1. orthorhombic TlAgTeO3 (#45): r²SCAN+rVV10 c-axis hole effective mass 1.7 m_0, hole eff. mass (b direction) 34 m_0
2. orthorhombic Bi2O2(TeO3) (#39): r²SCAN+rVV10 hole effective mass along the a axis 1.2 m_0, hole eff. mass (b direction) 1.8 m_0, c-axis hole effective mass 4.1 m_0
3. monoclinic Ba7Ir6O19 (#12): DFT-r2SCAN hole eff. mass (b direction) 2.2 m_0, c-axis hole effective mass 4.8 m_0
4. CaAl2TeO6 (C2/c): DFT-r2SCAN effective hole mass 21° away from the [101] direction 1.9 m_0, hole eff. mass (b direction) 4.3 m_0, effective hole mass 11° away from the [10−1] direction 6.8 m_0
5. orthorhombic CuScS2 (#62): DFT-r2SCAN hole eff. mass (b direction) 0.72 m_0, c-axis hole effective mass 0.88 m_0, hole effective mass along the a axis 1.3 m_0
6. rhombohedral magnesium aluminum oxide (#160): DFT-r2SCAN hole effective mass m_h* in the (001) plane 6.5 m_0, c-axis hole effective mass 7.9 m_0
7. monoclinic MgTiO(BO3) (#14): r²SCAN+U effective mass of holes at 7° to the bc-plane normal 34 m_0
8. KCoNpN3 (P-1): DFT-r2SCAN effective mass of holes at 4° to the bc-plane normal 0.37 m_0, effective hole mass 4° away from the [01−1] direction 4.5 m_0
9. trigonal NiVBr6 (#162): r²SCAN+U+rVV10 hole effective mass m_h* in the (001) plane 1.6 m_0, c-axis hole effective mass 2.0 m_0
10. NaCa2AsO (P4/mmm): DFT-r2SCAN hole effective mass m_h* in the (001) plane 0.93 m_0, c-axis hole effective mass 0.12 m_0
11. monoclinic Li4HfGeO6 (#5): DFT-r2SCAN hole mass 7° off the ab-plane normal 1.7 m_0, hole effective mass at 7 degrees from the crystallographic a direction 3.0 m_0, hole eff. mass (b direction) 8.8 m_0
12. wurtzite ZnTe (P63mc): r²SCAN+rVV10 hole effective mass m_h* in the (001) plane 0.62 m_0, c-axis hole effective mass 1.0 m_0 [measured: ZnTe (zincblende, F-43m): hole mass = 0.65 m_e (300 K), hole mass = 0.6 m_e]
13. RbFeTiS3 (Cmcm): DFT-r2SCAN c-axis hole effective mass 0.45 m_0, hole effective mass along the a axis 9.5 m_0, hole eff. mass (b direction) 45 m_0
14. tetragonal Li2PtH4 (#139): DFT-r2SCAN hole effective mass m_h* in the (001) plane 4.5 m_0, c-axis hole effective mass 0.74 m_0
15. trigonal Tl3Bi2Cl9 (#150): r²SCAN+rVV10 hole effective mass m_h* in the (001) plane 2.9 m_0, c-axis hole effective mass 0.61 m_0
16. monoclinic La3Cr2AmV2O12 (#3): r²SCAN+U hole effective mass at 12 degrees from the crystallographic a direction 4.2 m_0, hole mass 12° off the ab-plane normal 14 m_0
17. rhombohedral PbSnPoSe (#160): r²SCAN+rVV10 hole effective mass m_h* in the (001) plane 0.13 m_0, c-axis hole effective mass 0.088 m_0
18. tetragonal Sr2Pa2O5Se2 (#139): DFT-r2SCAN hole effective mass m_h* in the (001) plane 0.75 m_0
19. tetragonal Ra2CuAmO6 (#139): DFT-r2SCAN hole effective mass m_h* in the (001) plane 5.9 m_0
20. tetragonal ordered BeTe0.75Se0.25 (#115): DFT-r2SCAN hole effective mass m_h* in the (001) plane 0.37 m_0, c-axis hole effective mass 0.52 m_0
21. monoclinic SmFeGe2O7 (#14): r²SCAN+U hole eff. mass (b direction) 13 m_0, m_h* (6° from c) 19 m_0, effective mass of holes at 6° to the bc-plane normal 35 m_0
22. CuScSnSe3 (Cmcm): DFT-r2SCAN hole effective mass along the a axis 0.61 m_0, hole eff. mass (b direction) 1.0 m_0, c-axis hole effective mass 2.3 m_0
23. BaCu2F8 (C2): DFT-r2SCAN hole effective mass along the a axis 3.8 m_0
24. monoclinic C5H3CoN8NaO2 (#15): r²SCAN+rVV10 c-axis hole effective mass 5.0 m_0
25. CuNiI4 (C2): r²SCAN+U+rVV10 c-axis hole effective mass 0.93 m_0, hole eff. mass (b direction) 3.2 m_0, hole effective mass perpendicular to the bc plane 5.0 m_0
26. RbAsSeO6 (P312): DFT-r2SCAN hole effective mass m_h* in the (001) plane 7.2 m_0
27. monoclinic GeV2Br6 (#12): r²SCAN+U+rVV10 hole mass 17° off the ab-plane normal 2.6 m_0, hole eff. mass (b direction) 3.1 m_0, hole effective mass at 17 degrees from the crystallographic a direction 7.3 m_0
28. Cs3NpS4 (Cmmm): r²SCAN+rVV10 c-axis hole effective mass 1.2 m_0
29. YBrCl2 (C2/m): r²SCAN+rVV10 effective hole mass 5° away from the [101] direction 0.85 m_0, hole eff. mass (b direction) 3.1 m_0, [10−1] hole mass 5.4 m_0
30. monoclinic LiSrInO3 (#11): DFT-r2SCAN effective hole mass 12° away from the [101] direction 4.5 m_0, hole eff. mass (b direction) 6.9 m_0, effective hole mass 14° away from the [10−1] direction 13 m_0
31. monoclinic HgB2F6 (#15): r²SCAN+rVV10 c-axis hole effective mass 4.4 m_0, hole eff. mass (b direction) 11 m_0, hole effective mass perpendicular to the bc plane 24 m_0
32. LaBi3Te6 (P21/m): r²SCAN+rVV10 c-axis hole effective mass 0.48 m_0, hole eff. mass (b direction) 0.96 m_0, hole effective mass perpendicular to the bc plane 4.9 m_0